DFT results

| crystal | symmetry | case | experimental value | theory | result |
|---|---|---|---|---|---|
| Fe1 K1 Te2 | I-4m2 | - | - | r²SCAN | density ρ 4.52 g/cm^3; E_compound − E_competing phases 67 meV atom⁻¹; cohesive energy (E_coh) 3.08 eV atom⁻¹ |
| Mo1 O6 Sr2 Ta1 | C2/m | - | - | r²SCAN | density ρ 6.99 g/cm^3; E_compound − E_competing phases 9 meV atom⁻¹; cohesive energy (E_coh) 6.40 eV atom⁻¹ |
| C18 Ni3 Sr4 | P-3m1 | - | - | r2SCAN+rVV10 | density ρ 3.94 g/cm^3; E_compound − E_competing phases 46 meV atom⁻¹; cohesive energy (E_coh) 6.53 eV atom⁻¹; N(EF) 0.30 per eV per atom |
| RbLiFe2O4 | P21 | - | - | r²SCAN | density ρ 3.67 g/cm^3; E_compound − E_competing phases 47 meV atom⁻¹; cohesive energy (E_coh) 4.69 eV atom⁻¹ |
| F7 Pb2 Sb1 | C2/c | - | - | GGA-PBE | density ρ 6.14 g/cm^3; E_compound − E_competing phases 4 meV atom⁻¹; cohesive energy (E_coh) 4.02 eV atom⁻¹ |
| Ge1 In6 Sm1 | Pmma | - | - | r²SCAN | density ρ 7.42 g/cm^3; N(EF) 0.42 per eV per atom |
| copper bismuth oxide | C2/c | - | Bi2CuO4 (kusachiite, P4/ncc): density = 8.5 g/cm³ | r²SCAN | density ρ 8.38 g/cm^3; cohesive energy (E_coh) 3.95 eV atom⁻¹ |
| F4 Ni1 Rb1 | Pmma | - | - | r2SCAN+U | density ρ 4.26 g/cm^3; E_compound − E_competing phases 53 meV atom⁻¹ |
| tantalum disulfide | P6_3/mmc | - | density = 6.86 g/cm³ (hexagonal); TaS2 (phase not stated): cohesive energy = 5.87 eV per atom | GGA-PBE | density ρ 6.01 g/cm^3; cohesive energy (E_coh) 5.82 eV atom⁻¹; N(EF) 0.81 per eV per atom |
| Co8 Fe14 Zn1 Zr6 | R3m | - | - | r²SCAN | density ρ 7.79 g/cm^3; E_compound − E_competing phases 55 meV atom⁻¹; cohesive energy (E_coh) 4.96 eV atom⁻¹; N(EF) 0.87 per eV per atom |
| Al1 Cs1 Te4 Zn2 | Ama2 | - | - | r²SCAN | density ρ 4.60 g/cm^3; cohesive energy (E_coh) 2.77 eV atom⁻¹ |
| B4 Hf2 U1 | Immm | no spin | - | r²SCAN | density ρ 12.27 g/cm^3; cohesive energy (E_coh) 6.74 eV atom⁻¹; N(EF) 0.367 per eV per atom |
| lutetium oxychloride | Pmmn | - | - | r²SCAN | density ρ 5.81 g/cm^3; E_compound − E_competing phases 56 meV atom⁻¹; cohesive energy (E_coh) 6.11 eV atom⁻¹ |
| sodium gallium hydride | Cmcm | - | - | r²SCAN | density ρ 2.06 g/cm^3; E_compound − E_competing phases -17 meV atom⁻¹; cohesive energy (E_coh) 2.37 eV atom⁻¹ |
| RhTe3 | Im-3 | - | - | r2SCAN+rVV10 | density ρ 7.36 g/cm^3; cohesive energy (E_coh) 3.51 eV atom⁻¹; N(EF) 0.519 per eV per atom |
| antiperovskite Ca3BiN | - | - | - | r2SCAN+rVV10 | density ρ 4.95 g/cm^3; cohesive energy (E_coh) 4.05 eV atom⁻¹ |
| RbSbF6 | C2/m | - | - | GGA-PBE | density ρ 2.48 g/cm^3; E_compound − E_competing phases -252 meV atom⁻¹; cohesive energy (E_coh) 3.85 eV atom⁻¹ |
| Ba2 K1 Si3 Zn3 | P-62m | - | - | GGA-PBE | density ρ 4.06 g/cm^3; E_compound − E_competing phases 61 meV atom⁻¹; cohesive energy (E_coh) 2.65 eV atom⁻¹; N(EF) 0.23 per eV per atom |
| Co1 Mn1 O6 Tc2 | R3 | - | - | r2SCAN+U | density ρ 6.10 g/cm^3; E_compound − E_competing phases 10 meV atom⁻¹ |
| NaOH·3H2O | Cm | - | - | r²SCAN | density ρ 1.56 g/cm^3; E_compound − E_competing phases 23 meV atom⁻¹; cohesive energy (E_coh) 3.54 eV atom⁻¹ |
| Er1 Pt1 Si1 | P-62m | - | - | GGA-PBE | density ρ 11.98 g/cm^3; E_compound − E_competing phases 99 meV atom⁻¹; N(EF) 0.41 per eV per atom |
| Au1 Bi1 In3 | R3m | - | - | r²SCAN | density ρ 8.27 g/cm^3; cohesive energy (E_coh) 2.69 eV atom⁻¹; N(EF) 0.344 per eV per atom |
| Ni2 Sc1 Si4 Y1 | Pmma | - | - | r²SCAN | density ρ 4.88 g/cm^3; E_compound − E_competing phases 11 meV atom⁻¹; cohesive energy (E_coh) 5.33 eV atom⁻¹; N(EF) 0.34 per eV per atom |
| Ba1 Mn2 O5 Y1 | P4/mmm | - | - | GGA-PBE | density ρ 5.91 g/cm^3; E_compound − E_competing phases 22 meV atom⁻¹; cohesive energy (E_coh) 5.70 eV atom⁻¹; N(EF) 0.09 per eV per atom |